Simulation summary

3.0×10²¹ cm⁻³ Al-doped SiC (polytype 4H, P63mc, C-site dopant fraction 6.25%), r2SCAN cell dimensions of the dopant-free crystal, periodic neutral dopants, h site 4-fold coordinated by Si, local point group 3m, spin-orbit effects excluded by TASK on r2SCAN geometries (remark: not checked against measurements; another form is close in energy, and other methods may prefer it; the conduction band edge is ill-defined) → shift on doping of the fourth-lowest level into which the conduction band edge splits (minority spin) 0.021 eV, spectral weight of the fourth-lowest level into which the conduction band edge splits (minority spin) 10 %, shift on doping of the fifth-lowest level into which the conduction band edge splits (minority spin) 0.297 eV, spectral weight of the fifth-lowest level into which the conduction band edge splits (minority spin) 9.0 %, shift on doping of the sixth-lowest level into which the conduction band edge splits (minority spin) 0.457 eV, spectral weight of the sixth-lowest level into which the conduction band edge splits (minority spin) 23 %
amorphous In2O3, O atom (bonded to 4 In; 3.64 Å from the defect) at interstitial H (charge -1; as a hydroxyl; nearest metals In at 2.6 Å, In at 2.7 Å, In at 2.8 Å, In at 2.9 Å and In at 3.0 Å) by HSE06 on r2SCAN geometries (remark: such values missed their lab check; a learned potential made the glass; metals trap two of the electrons, and in HSE06 such forms are almost never as stable as charge +1; includes a lasting rearrangement of the glass) → ¹⁷O C_Q -2.39 MHz
N(CH3)3 adlayer on the Al/Co-terminated CoAl(110) surface, lateral cell area: 0.91 nm² by rev-vdW-DF2 → work function at a coverage of 1.1 per nm² 3.80 eV, adsorbate Bader charge, averaged over the adlayer, at 1.1 adsorbates/nm² -0.10 e, work function at a coverage of 2.2 per nm² 3.15 eV, adsorbate Bader charge, averaged over the adlayer, at 2.2 adsorbates/nm² -0.06 e
substitutional Sb on one Al site 4.0 Å below the Al-terminated Al3Ti(110) surface by rev-vdW-DF2 (remark: this method missed its lab check on pure metals) → substitutional impurity formation energy (μ_Sb set by gaseous SbH3 minus 3/2 H2, μ_Al by bulk solid Al) -0.94 eV
InGaZnO4 (space group P2/m, #10), substitutional fluorine on the oxygen site paired with fluorine at an interstitial site (F_O–F_i), Ga and Zn ordered in rows, charge +1, spin 1/2, on the O site with 2 Ga and 2 Zn at a mean 1.99 Å, about C1 symmetry, nucleus: O with 1 Ga at 1.90 Å and 2 Zn at 2.00 to 2.02 Å, 2.29 Å from the atom with the most spin by HSE06 hybrid DFT → ¹⁷O HFC principal value A_ii (lowest in magnitude) 3.51 MHz, ¹⁷O principal hyperfine coupling constant (middle by magnitude) 4.05 MHz, ¹⁷O HFC principal value A_ii (greatest in magnitude) -219 MHz, core-polarization contribution to the ¹⁷O isotropic hyperfine coupling constant 64.0 MHz
α-Al2O3 (space group R-3c), interstitial Mg, charge +2 by DFT (PBEsol) → magnesium–oxygen distance for the 6 closest oxygen neighbors 1.95 Å, Mg–O bond-stretching force constant (6 nearest O neighbours) 6.1 eV/Å², magnesium–aluminum distance for the 2 closest aluminum neighbors 2.29 Å, Mg–Al bond-stretching force constant (2 nearest Al neighbours) 10.5 eV/Å²
β-ZrF4 (-111) surface, reaction Zr* + 4 F* + 3 SiBr4(g) → Zr vacancy + ZrFBr3(g) + 3 SiFBr3(g) at a top Zr atom (originally bonded to 6 F), A = 1.80 nm² per surface cell by ωB97M-V//r2SCAN+rVV10 (remark: r2SCAN+rVV10 missed its lab check on which materials etch) → ΔE_overall per atom removed 1.78 eV
polar orthorhombic (Pca21) Hf0.5Zr0.5O2 with Ca on 6.25% of the cation sites and W on 6.25% of the cation sites, stress-free, one quasi-random Hf14Zr14Ca2W2O64 cell, uniform polarization reversal with the polar and spacer layers swapping roles by r2SCAN+rVV10 → average anion displacement during polarization switching, measured against the cations 0.567 Å, effective charge of an anion over its travel -1.97 e
elementary step CH3CO* + * → CH2CO* + H* on CoSi2(111) with Si termination by harmonic transition-state theory on r2SCAN+rVV10//rev-vdW-DF2 (remark: the same calculation in rev-vdW-DF2 missed its lab check on barriers) → log10 of the forward rate constant in s⁻¹ at 200 °C -0.4, log10 of the forward rate constant in s⁻¹ at 300 °C 1.9, log10 of the forward rate constant in s⁻¹ at 400 °C 3.5, log10 of the backward rate constant in site⁻¹ s⁻¹ at 300 °C and unit coverages 1.8
wurtzite AlN alloyed with Y at 33.3% of the cation sites, (0001) film, -1% epitaxial strain, one Al32Y16N48 SQS supercell by HSE06 on r2SCAN+rVV10 geometries (remark: this method missed its lab check) → theoretical E_gap (counting any defect levels) 3.96 eV
initially bare Si0.5Ge0.5(100), with buckled dimers (p(2×2)), after adsorbing 4.9 HCl per nm², A = 1.23 nm² per surface cell by r2SCAN+rVV10 (remark: a rebuilt layer, which a real surface needn't reach; one random arrangement of the alloy) → mean net atomic charge (Bader) of added H with 1 Ge neighbors -0.28 e, r(H-Ge), average bond length for added H atoms bonded to 1 Ge 1.529 Å
an O vacancy with added H and F near the interface of amorphous Al2O3 on amorphous InGaZn4O7, 0.2 Å into the amorphous Al2O3 from interface 1 by HSE06 hybrid DFT (remark: one site in one model; shallow levels aren't counted) → most stable charge state over the full E_F range of the a-InGaZn4O7 bandgap 2 e
a free-standing (001) film of 2 cation layers cut from monoclinic (P21/c) HfO2, with 2 × (O replaced by 2 F) on each face per 26 Å² cell by r2SCAN+rVV10 (remark: not checked against measurements; the k-mesh can miss a band edge) → ionisation potential averaged over the two faces 9.73 eV, electron affinity E_vac − E_C (avg. of both sides) 3.97 eV, theoretical E_gap (counting any surface states) 5.76 eV
YMo6Se8 (space group R-3), r2SCAN structure by r2SCAN+SOC + Boltzmann transport with a constant relaxation time (remark: the same calculation in r2SCAN missed its lab check on Hall coefficients for a constant mean free path; the mean Hall coefficient's sign depends on the scattering that is assumed; so anisotropic that a polycrystal's value can lie far from the mean) → low-field Hall coefficient R_0 for H ∥ a at T = 295 K 13.3 ×10⁻¹⁰ m³/C, ordinary weak-field Hall coefficient at 295 K with the field along the c axis (negative for electron-like carriers) -14.0 ×10⁻¹⁰ m³/C, direction-averaged ordinary low-field Hall coefficient R_H at 295 K (negative for electrons) 4.17 ×10⁻¹⁰ m³/C
the gas-phase dissociation Ti(OMe)4(OH2) → Ti(OMe)4 + H2O by r2SCAN-D4//ωB97X-D3(BJ) (remark: not checked against measurements) → bond strength (BDE, 0 K) 0.35 eV
TiSi2 (space group Cmcm, #63), H bound to the Ti vacancy, H coordinated by 2 Si and 2 Ti by r2SCAN meta-GGA → nearest H–Si separation 1.82 Å, nearest H–Ti separation 1.96 Å, shortest distance from H to the ideal lattice position of a remaining Si atom 1.78 Å, distance from H to the nearest Ti vacancy 1.9 Å
Al6Re (space group Cmcm), interstitial Re, Re-Al dumbbell on Al's site, lowest such form found by r2SCAN + dilute-defect thermodynamics (remark: not checked against measurements) → effective formation energy at 300 °C in the stoichiometric crystal 2.83 eV, apparent defect formation energy at 300 °C, 0.2 at.% excess Al 3.90 eV, apparent defect formation energy at 300 °C, 0.2 at.% excess Re 1.17 eV
Pca2₁ ZrO2 with 9.38% Cd on cation sites, compensated by vacancies on 4.69% of O sites, zero stress, single Zr29Cd3O61 SQS, single domain, axis 1 ∥ long axis, axis 3 ∥ P (fluorite reference) by r2SCAN+rVV10 (remark: not checked against measurements; the polar phase is strongly distorted) → elastic stiffness coefficient c11 (Voigt notation) 284 GPa, elastic stiffness coefficient c22 (Voigt notation) 369 GPa, elastic stiffness coefficient c33 (Voigt notation) 369 GPa, elastic stiffness coefficient c23 (Voigt notation) 138 GPa, elastic stiffness coefficient c13 (Voigt notation) 102 GPa, elastic stiffness coefficient c12 (Voigt notation) 130 GPa
RhSn2 (space group I4/mcm, #140) by r2SCAN + Boltzmann transport with electron-phonon scattering (remark: this method missed its lab check) → a-axis phonon-limited resistivity at 295 K 15.4 μΩ-cm, phonon-limited electrical resistivity along c at 295 K 30.2 μΩ-cm, phonon-limited resistivity 3/Tr(σ) at 295 K 18.4 μΩ-cm, electron mean free path at 295 K, ρλ/ρ_ph 7.99 nm
ZnTe (space group F-43m), Si on Te's site by DD-RSH-CAM → full width at half maximum of the emission band at 300 K for electron capture at charge -1 0.32 eV
gas-phase reaction CH3OH → CH3 + OH by CCSD(T)//PBE0-D3(BJ) → reaction enthalpy Δ_rH at T = 298 K 379.4 kJ/mol
sinoite (Si2ON2), titanium at an interstitial site (Ti_i) by r2SCAN with HSE06 band edges (remark: a lower state may be missing; less sure for a partly filled d or f shell; a charge may not be stable; an unsure finite-size correction; the carriers may be the host's own; the host's gap may be too narrow; the guest may have taken a host atom's site) → (2-/3-) triple acceptor level above the valence band 6.47 eV, (2-/3-) triple acceptor level below the conduction band 0.14 eV
Ru at the Σ13 (510)[001] symmetric tilt grain boundary in fcc Cu, one solute atom per 0.98 nm² by r2SCAN meta-GGA (remark: only its sign was checked against measurements) → change in ideal work of separation per segregant atom, Rice-Wang thermodynamic model, segregant remaining at its as-fractured site (negative if embrittling) 0.83 eV, change in ideal work of separation per area, solute remaining where cleavage leaves it 0.14 J/m^2
Pt(111) slab, initially bare, with Br surface coverage of 5.0 atoms per square nanometre, removal of one surface atom as PtBr2(g), A = 0.80 nm² per surface cell by RPBE//r2SCAN+rVV10 (remark: not checked against measurements; an upper bound) → energy required for removal at the least strongly held site found, any ligands being taken from the surface 2.81 eV
YPt2Si2 (space group P4/nmm, #129), r²SCAN geometry by r2SCAN+SOC → ⟨v_F⟩ 5.75 ×10⁵ m/s
trigonal YOF, substitutional molybdenum on the yttrium site (Mo_Y) by DD-RSH-CAM (remark: less sure for a partly filled d or f shell; the host's gap may be too wide) → (3+/2+) triple donor level above the valence band 2.89 eV, (3+/2+) triple donor level below the conduction band 5.63 eV, (2+/+) double donor level above the valence band 3.63 eV, (2+/+) double donor level below the conduction band 4.90 eV, (+/0) donor level above the valence band 5.40 eV, (+/0) donor level below the conduction band 3.12 eV
amorphous indium gallium zinc oxide with an atomic ratio of In:Ga:Zn = 2:1:3, Zn atom (bonded to 5 O at 1.96 to 2.16 Å), sample 2, generated by quenching, no defect introduced by LAK on r2SCAN geometries (remark: such values missed their lab check; a learned potential made the glass) → ⁶⁷Zn quadrupolar coupling constant C_Q 31.0 MHz
the reaction EtCpH* → (EtCp)* + H* on Ru/Si-terminated CsCl-type RuSi(110), EtCpH: 1-ethylcyclopentadiene by r2SCAN+rVV10//rev-vdW-DF2 (remark: not checked against measurements) → ΔE_rxn (species adsorbed separately) 0.17 eV
amorphous In-Ga oxide (In:Ga = 3:1), In atom (bonded to 5 O; 2.68 Å from the defect) at interstitial H (charge +1; as a hydroxyl; nearest metals In at 2.5 Å, In at 2.7 Å, In at 2.7 Å, Ga at 2.8 Å and Ga at 2.9 Å) by HSE06 on r2SCAN geometries (remark: such values missed their lab check, which had only other elements; a learned potential made the glass; includes a lasting rearrangement of the glass) → QCC C_Q for In-115 262 MHz
wurtzite BeO (space group P63mc, #186), V_O, direction-averaged value for charge-neutral defects by HSE06 (partly with r2SCAN force constants) + T-matrix and Boltzmann transport (remark: the same calculation in r2SCAN missed its lab check; a lower structure may have been missed; this charge state may not be the stable one) → lattice thermal conductivity κ_L (300 K, 1e17 defects/cm³) 382 W/m·K, phononic thermal conductivity at 300 K with 1 × 10¹⁸ defects per cubic centimeter 380 W/m·K, κ_L at 300 K with 1 × 10¹⁹ defects/cm³ 358 W/m·K, κ_L at 300 K with 1 × 10²⁰ defects/cm³ 246 W/m·K, phonon heat conductivity for 1 × 10²¹ defects per cubic centimeter at 300 K 105 W/m·K
rutile TiO2 supercell (8 formula units) with 2 Ta substituting for Ti and 2 N for O, lowest-energy config. found, stress = 0, SG P1, ideal rutile axes, a ≤ b by DFT-LDA (remark: the same calculation in PBEsol on the r2SCAN+rVV10 structure missed its lab check) → optical dielectric constant ε_opt (E ∥ a) 7.67, ion-clamped dielectric constant along b 7.65, optical-frequency dielectric constant for E ∥ c 9.07
dried a-SiO2 slab with a free OH coverage of 1.4 nm⁻² and strained Si exposed at the surface, O atom (bonded to 2 H, and to Si of the surface; donating an H bond to O) of intact adsorbed H2O, adsorption density 0.69 nm⁻² by HSE06 ΔSCF on r2SCAN+rVV10 geometries (remark: not checked against measurements; one small patch, and a learned potential made the glass; the surface is metastable, as it has a lower form; at best metastable, as a reacted form is lower) → O 1s binding energy shift relative to O bonded to 2 H in gas-phase H2O 1.78 eV